First-principles data

RPBE//rev-vdW-DF2 gives SiF/Rh(111) (1.01 nm² cell) (remark: the surface itself rearranges) a ΔE$_f$ per adsorbate at θ = 11.9 nm⁻² (ref. HF(g), SiH$_4$(g), H$_2$(g)) of -1.98 eV.

RPBE//rev-vdW-DF2 predicts that an adlayer of CH$_3$O on the Si termination of TaSi$_2$(10$\bar{1}$2) (1.53 nm² cell) (remark: not checked against measurements; the surface itself rearranges) has a ΔE$_f$ per adsorbate at θ = 9.2 nm⁻² (ref. CH$_4$(g), H$_2$O(g), H$_2$(g)) of 1.15 eV.

rev-vdW-DF2 predicts that a layer of adsorbed C5H5 on the N/Ti-terminated TiN(100) slab (1.07 nm² cell) (remark: not checked against measurements; a forced packing, past saturation) has an average formation energy per adsorbate with respect to CH$_4$ and H$_2$ gases, 4.7 adsorbates/nm² of 5.79 eV and an average formation energy per adsorbate with respect to CH$_4$ and H$_2$ gases, 5.6 adsorbates/nm² of 6.25 eV.

rev-vdW-DF2 gives SiH$_3$ adsorbed on Ni-terminated δ-Ni$_2$Si(100) (axes b < a < c) (1.05 nm² cell) (remark: not checked against measurements; at best metastable in rev-vdW-DF2) an average formation energy per adsorbate with respect to SiH$_4$ and H$_2$ gases, 6.7 adsorbates/nm² of -0.92 eV.

r2SCAN+rVV10//rev-vdW-DF2 gives a layer of adsorbed C5H5 on the Hf/N-terminated HfN(100) slab (1.03 nm² cell) (remark: not checked against measurements) an average formation energy per adsorbate with respect to CH$_4$ and H$_2$ gases, 1.0 adsorbates/nm² of 4.45 eV and an average formation energy per adsorbate with respect to CH$_4$ and H$_2$ gases, 1.9 adsorbates/nm² of 4.42 eV.

r2SCAN+rVV10//rev-vdW-DF2 gives OH adsorbed on IrSi(011) with Si termination (axes b < a < c) (1.57 nm² cell) (remark: not checked against measurements; the surface itself rearranges) an average formation energy per adsorbate with respect to H$_2$O and H$_2$ gases, 10.2 adsorbates/nm² of -0.84 eV.

optB88-vdW//rev-vdW-DF2 gives an adlayer of CN on the Si termination of Mo$_3$Si(110) (1.35 nm² cell) (remark: not checked against measurements; the surface itself rearranges; at best metastable in rev-vdW-DF2; may be far too high, as forms that rebuild the surface were set aside) a ΔE$_f$ per adsorbate at θ = 13.3 nm⁻² (ref. CH$_4$(g), NH$_3$(g), H$_2$(g)) of 2.81 eV.

optB88-vdW//rev-vdW-DF2 predicts that a layer of adsorbed Cl atoms on Mo/Si-terminated tetragonal MoSi$_2$(110) (1.25 nm² cell) (remark: not checked against measurements; at best metastable in rev-vdW-DF2) has an E$_f$ per adsorbate at 12.8 nm⁻² (average, referenced to Cl$_2$(g)) of -1.30 eV.

r2SCAN+rVV10//rev-vdW-DF2 gives an overlayer of (CH$_3$)$_3$CN on the Mo/N-terminated (001) surface of β-Mo$_2$N (1.62 nm² cell) (remark: not checked against measurements; the surface itself rearranges; a forced packing, past saturation) a ΔE$_f$ per adsorbate at θ = 4.9 nm⁻² (ref. CH$_4$(g), NH$_3$(g), H$_2$(g)) of 3.16 eV and a ΔE$_f$ per adsorbate at θ = 5.6 nm⁻² (ref. CH$_4$(g), NH$_3$(g), H$_2$(g)) of 3.78 eV.

optB88-vdW//rev-vdW-DF2 predicts that Cl-covered NiSi$_2$(111) surface with Si termination (atomic Cl adlayer) (1.15 nm² cell) (remark: not checked against measurements) has an E$_f$ per adsorbate at 0.9 nm⁻² (average, referenced to Cl$_2$(g)) of -2.20 eV, an E$_f$ per adsorbate at 3.5 nm⁻² (average, referenced to Cl$_2$(g)) of -2.16 eV, an E$_f$ per adsorbate at 5.2 nm⁻² (average, referenced to Cl$_2$(g)) of -2.10 eV and an E$_f$ per adsorbate at 7.8 nm⁻² (average, referenced to Cl$_2$(g)) of -2.06 eV.

r2SCAN+rVV10//rev-vdW-DF2 gives an adlayer of CHC on the Al termination of Al$_3$Ti(110) (1.4 nm² cell) (remark: not checked against measurements) an average formation energy per adsorbate with respect to CH$_4$ and H$_2$ gases, 0.7 adsorbates/nm² of 3.30 eV.

RPBE//rev-vdW-DF2 predicts that an adlayer of Cp on Si-terminated HfSi(210) (axes b < c < a) (2.14 nm² cell) (remark: not checked against measurements; a forced packing, past saturation) has an average formation energy per adsorbate with respect to CH$_4$ and H$_2$ gases, 4.7 adsorbates/nm² of 7.36 eV.

RPBE//rev-vdW-DF2 gives the (111) facet of Al$_3$Sc, Al/Sc-terminated, with adsorbed OH (1.16 nm² cell) (remark: not checked against measurements; the surface itself rearranges; at best metastable in rev-vdW-DF2) an average formation energy per adsorbate with respect to H$_2$O and H$_2$ gases, 15.5 adsorbates/nm² of -0.73 eV.

RPBE//rev-vdW-DF2 gives a layer of adsorbed C5H5 on the Co/Si-terminated CoSi(100) slab (1.56 nm² cell) (remark: not checked against measurements) an average formation energy per adsorbate with respect to CH$_4$ and H$_2$ gases, 5.1 adsorbates/nm² of 7.62 eV.

rev-vdW-DF2 predicts that NH$_2$/Ru(10$\bar{1}$5) (1.35 nm² cell) (remark: at best metastable in rev-vdW-DF2; a forced packing, past saturation) has an average formation energy per adsorbate with respect to NH$_3$ and H$_2$ gases, 17.7 adsorbates/nm² of 0.30 eV.

RPBE//rev-vdW-DF2 gives an adlayer of CHC on Si-terminated TiSi(210) (axes b < c < a) (0.97 nm² cell) (remark: not checked against measurements; the surface itself rearranges; lies above a mixture of thinner and denser layers in rev-vdW-DF2) an average formation energy per adsorbate with respect to CH$_4$ and H$_2$ gases, 5.1 adsorbates/nm² of 3.80 eV.

optB88-vdW//rev-vdW-DF2 gives an adlayer of NH on Al/Ni-terminated NiAl(110) (0.94 nm² cell) (remark: not checked against measurements; the surface itself rearranges; at best metastable in rev-vdW-DF2) an average formation energy per adsorbate with respect to NH$_3$ and H$_2$ gases, 13.8 adsorbates/nm² of -0.02 eV.

optB88-vdW//rev-vdW-DF2 predicts that Cl-covered NbSi$_2$(10$\bar{1}$2) surface with Si termination (atomic Cl adlayer) (1.53 nm² cell) (remark: not checked against measurements) has an E$_f$ per adsorbate at 0.7 nm⁻² (average, referenced to Cl$_2$(g)) of -2.31 eV, an E$_f$ per adsorbate at 2.6 nm⁻² (average, referenced to Cl$_2$(g)) of -2.31 eV, an E$_f$ per adsorbate at 3.9 nm⁻² (average, referenced to Cl$_2$(g)) of -2.28 eV and an E$_f$ per adsorbate at 5.2 nm⁻² (average, referenced to Cl$_2$(g)) of -2.25 eV.

optB88-vdW//rev-vdW-DF2 gives an adlayer of atomic H on Ru/Si-terminated CsCl-type RuSi(110) (0.97 nm² cell) (remark: not checked against measurements; the surface itself rearranges) an E$_f$ per adsorbate at 20.6 nm⁻² (average, referenced to H$_2$(g)) of -0.01 eV and an E$_f$ per adsorbate at 23.7 nm⁻² (average, referenced to H$_2$(g)) of 0.04 eV.

rev-vdW-DF2 predicts that an adlayer of atomic Al on Ir(100) (1.19 nm² cell) (remark: not checked against measurements) has an average formation energy per adsorbate at a coverage of 11.8 nm⁻², relative to bulk Al of -1.52 eV and an average formation energy per adsorbate at a coverage of 13.4 nm⁻², relative to bulk Al of -1.38 eV.

RPBE//rev-vdW-DF2 predicts that an adlayer of OH on Si-terminated PtSi(011) (axes b < a < c) (1.58 nm² cell) (remark: not checked against measurements; the surface itself rearranges; at best metastable in rev-vdW-DF2; may be far too high, as forms that rebuild the surface were set aside) has an average formation energy per adsorbate with respect to H$_2$O and H$_2$ gases, 12.7 adsorbates/nm² of -0.42 eV.

r2SCAN+rVV10//rev-vdW-DF2 gives the NH adlayer on the N-terminated ε-TaN(10$\bar{1}$1) surface (1.12 nm² cell) (remark: not checked against measurements) an average formation energy per adsorbate with respect to NH$_3$ and H$_2$ gases, 0.9 adsorbates/nm² of -1.71 eV, an average formation energy per adsorbate with respect to NH$_3$ and H$_2$ gases, 3.6 adsorbates/nm² of -1.63 eV, an average formation energy per adsorbate with respect to NH$_3$ and H$_2$ gases, 4.5 adsorbates/nm² of -1.39 eV, an average formation energy per adsorbate with respect to NH$_3$ and H$_2$ gases, 7.1 adsorbates/nm² of -0.90 eV and an average formation energy per adsorbate with respect to NH$_3$ and H$_2$ gases, 8.0 adsorbates/nm² of -0.64 eV.

rev-vdW-DF2 predicts that SiH$_3$/Mo(111) (1.2 nm² cell) (remark: a forced packing, past saturation) has an average formation energy per adsorbate with respect to SiH$_4$ and H$_2$ gases, 6.7 adsorbates/nm² of -2.46 eV.

rev-vdW-DF2 gives an adlayer of N(CH$_3$)$_2$ on the Al termination of RuAl(100) (1.07 nm² cell) (remark: not checked against measurements; a forced packing, past saturation; the program warned about an electronic state) a ΔE$_f$ per adsorbate at θ = 7.4 nm⁻² (ref. CH$_4$(g), NH$_3$(g), H$_2$(g)) of 2.36 eV.